DFT results

a tetragonal ZnAl₂Se₄(101) slab in I4̄2m, #121 (4.9 Å thick film) was studied in DFT-r2SCAN, where its surface formation energy equals 0.48 J/m2.